{"formula": "CoSb2-type iridium dinitride", "case": "Ag_{Ir} defect, 1/16 substitution", "xc": "HSE", "remark": "doubtful: it includes the strain energy of another functional's geometry", "substitution energy [eV]": 4.3}
{"formula": "BiBaK2H", "sg": "#10", "case": "Cs_{Ba} defect, 1/6 substitution", "xc": "GGA-PBEsol", "remark": "doubtful", "substitution energy [eV]": 1.0}
{"formula": "Ti4Si2CN", "sg": "#164", "case": "Al_{Si} defect, 1/8 substitution", "xc": "GGA-PBEsol", "substitution energy [eV]": 0.4}
{"formula": "dirubidium manganese tetrachloride (Rb2MnCl4)", "sg": "#139", "case": "I_{Cl} defect (next to 1 Mn), 1/16 substitution", "xc": "r2SCAN+rVV10", "remark": "doubtful: it includes the strain energy of another functional's geometry", "substitution energy [eV]": 0.9}
{"formula": "TaN", "sg": "P-62m", "case": "Cl substituting for N, 1 in 18", "xc": "GGA-PBEsol", "substitution energy [eV]": 6.3}
{"formula": "Os2Yb", "sg": "#194", "case": "Ta_{Yb} defect, 1/12 substitution", "xc": "optB86b-vdW", "remark": "doubtful: it includes the strain energy of another functional's geometry", "substitution energy [eV]": 0.4}
{"formula": "cadmium carbodiimide (CdCN2)", "sg": "#166", "case": "Ru_{Cd} defect, 1/8 substitution", "xc": "optB86b-vdW", "remark": "doubtful: it includes the strain energy of another functional's geometry", "substitution energy [eV]": 1.8}
{"formula": "HgTe", "sg": "F-43m", "case": "Ni substituting for Hg, 1 in 16", "xc": "GGA-PBEsol", "remark": "doubtful", "substitution energy [eV]": 0.7}
{"formula": "Cu2SrGeSe4", "sg": "#40", "case": "Ga_{Ge} defect, 1/4 substitution", "xc": "SG4", "substitution energy [eV]": -0.4}
{"formula": "InRh4NbMg2", "sg": "#123", "case": "Al_{In} defect, 1/4 substitution", "xc": "GGA-PBEsol", "substitution energy [eV]": -1.0}
{"formula": "Ta2PdS6", "sg": "C2/m", "case": "In substituting for Pd, 1 in 5", "xc": "MACE-MPA-0 (machine-learned potential)", "remark": "doubtful: it includes the strain energy of another functional's geometry", "substitution energy [eV]": 1.1}
{"formula": "ScBaO3", "sg": "#221", "case": "Bi_{Sc} defect, 1/8 substitution", "xc": "r²SCAN", "substitution energy [eV]": 3.7}
{"formula": "PdYAs", "sg": "#157", "case": "Ge_{As} defect (next to 3 Pd and 6 Y), 1/9 substitution", "xc": "r²SCAN", "remark": "doubtful", "substitution energy [eV]": 0.8}
{"formula": "ordered K0.5Na0.5C", "sg": "Pnma", "case": "Rb dopant on a K site, substituted fraction x = 1/8", "xc": "TM", "remark": "doubtful: it includes the strain energy of another functional's geometry", "substitution energy [eV]": 0.1}
{"formula": "Cu2BaSb2Se6", "sg": "#2", "case": "Br_{Se} defect (next to 1 Cu and 2 Sb), 1/18 substitution", "xc": "GGA-PBEsol", "remark": "doubtful", "substitution energy [eV]": -0.4}
{"formula": "Bi2BaO6", "sg": "#162", "case": "Se_{O} defect, 1/18 substitution", "xc": "MACE-MPA-0 (machine-learned potential)", "substitution energy [eV]": 1.6}
{"formula": "diarsenic tritelluride (As2Te3)", "sg": "#2", "case": "P_{As} defect, 1/14 substitution", "xc": "rVV10", "substitution energy [eV]": 0.4}
{"formula": "Ir6Sc2B", "sg": "#225", "case": "Y_{Sc} defect, 1/8 substitution", "xc": "r2SCAN+SOC", "substitution energy [eV]": 0.6}
{"formula": "antiperovskite InSc3N", "sg": "#221", "case": "Ge_{In} defect, 1/7 substitution", "xc": "GGA-PBEsol", "substitution energy [eV]": -0.3}
{"formula": "Hf4RhAu", "sg": "P4/mmm", "case": "Y substituting for Hf (13-fold site), 1 in 16", "xc": "rev-vdW-DF2", "remark": "doubtful: it includes the strain energy of another functional's geometry", "substitution energy [eV]": 0.8}
{"formula": "GaAuMg2Sr", "sg": "#107", "case": "Zn_{Mg} defect, 1/10 substitution", "xc": "r²SCAN", "substitution energy [eV]": 0.1}
{"formula": "elemental silicon (Si)", "sg": "#206", "case": "Bi_{Si} defect, 1/64 substitution", "xc": "vdW-DF3-opt2", "substitution energy [eV]": 1.4}
{"formula": "Al4TaTi", "sg": "#119", "case": "Cd_{Al} defect (next to 8 Al and 4 Ti), 1/16 substitution", "xc": "r2SCAN+SOC", "remark": "doubtful: it includes the strain energy of another functional's geometry", "substitution energy [eV]": 0.9}
{"formula": "MnPbNa2Cl6", "sg": "#146", "case": "Se_{Cl} defect (site 1 of 2), 1/24 substitution", "xc": "r2SCAN+rVV10", "remark": "doubtful: it includes the strain energy of another functional's geometry", "substitution energy [eV]": 2.8}
{"formula": "Li4TeO5", "sg": "#2", "case": "Pb_{Li} defect (site 2 of 5), 1/16 substitution", "xc": "HSE", "substitution energy [eV]": 5.8}
{"formula": "Zn2Cd5Se3Te4", "sg": "#1", "case": "Al_{Cd} defect (site 5 of 5), 1/10 substitution", "xc": "GGA-PBEsol", "substitution energy [eV]": 0.6}
{"formula": "VCu2RbS4", "sg": "#40", "case": "Cs_{Rb} defect, 1/4 substitution", "xc": "PET-OMat-S (machine-learned potential)", "substitution energy [eV]": -0.1}
{"formula": "Ca3MgO4", "sg": "Pmmm", "case": "Zn substituting for Mg, 1 in 4", "xc": "r2SCAN+D3(BJ)", "substitution energy [eV]": 2.7}
{"formula": "Ru2SrGeAs", "sg": "#107", "case": "Au_{Ru} defect, 1/10 substitution", "xc": "r²SCAN", "substitution energy [eV]": 0.5}
{"formula": "Nb3Mo5", "sg": "Im-3m", "case": "Zr substituting for Nb, 1 in 12", "xc": "r2SCAN+SOC", "remark": "doubtful: it includes the strain energy of another functional's geometry", "substitution energy [eV]": 0.4}
{"formula": "Al3Mg9Ba", "sg": "#12", "case": "Ag_{Mg} defect (10-fold site), 1/36 substitution", "xc": "GGA-PBEsol", "substitution energy [eV]": -0.6}
{"formula": "mercury polonide (HgPo)", "sg": "#152", "case": "Al_{Hg} defect, 1/12 substitution", "xc": "PET-MAD-S 1.6 (machine-learned potential)", "substitution energy [eV]": -0.4}